DFT results

Q: What does r2SCAN+rVV10 give for the reaction Si-H* + SiMe3(NMe2) → Si-SiMe3* + HNMe2 (ligand exchange on a hydrogen-ended surface) on H-covered Si(100)-(2×1) at 1 ML (one H per dimer atom) (1.18 nm² surface cell) (remark: not checked against measurements)?
A: The adsorption energy before reaction (negative if bound) is -0.43 eV, the reaction energy (from the separated reactants to the separated products) is 0.10 eV, the reaction energy (from the separated reactants to the adsorbed products, before desorption) is -0.19 eV and the desorption energy of the gaseous product is 0.29 eV.

Q: What does HSE06-D3(BJ)//r2SCAN+rVV10 give for the etch step (*O)3Si(CH3) + HF(g) → (*O)3SiF + CH4(g) (HF replacing CH3) on non-crystalline SiO₂ carrying 4.1 Si-CH₃ moieties per nm² (reacting Si initially has nearest neighbors O at 1.61, 1.64 and 1.66 Å and C at 1.84 Å and loses its bond to the one at 1.84 Å, 1.45 nm² cell) (remark: not checked against measurements; one patch of a glass that a learned potential made; one site of one small amorphous model)?
A: The adsorption energy before reaction (negative if bound) is -0.41 eV.